Simulation summary

| Formula | Symmetry | Theory | Remark | Calculated energy difference ΔE (absorption onset minus band gap) [eV] | Photon energy hν at the 10 per micron onset of direct absorption [eV] | 589 nm absorption coefficient due to k-conserving transitions [per μm] | η_max of an ideal 0.5 μm thick solar cell (direct transitions only) [%] |
|---|---|---|---|---|---|---|---|
| BaDyCo4O7 | Cmc21 | r2SCAN+U shifted to the HSE06 gap | 4f levels left out | 0.04 | 2.48 | 0.00 | 17.4 |
| orthorhombic BiCuSF2 | Cmcm, no. 63 | r2SCAN shifted to the HSE06 gap+SOC | - | 0.26 | 3.13 | 0.00 | 6.8 |
| monoclinic tungsten(V) fluoride | C2/c, no. 15 | r2SCAN+U+rVV10 shifted to the HSE06 gap | - | 1.00 | 5.53 | 0.55 | 8.1 |
| monoclinic Tl2PbNb2O7 | C2/m, no. 12 | r2SCAN+rVV10 shifted to the HSE06 gap | - | 1.23 | 4.01 | 0.00 | 0.4 |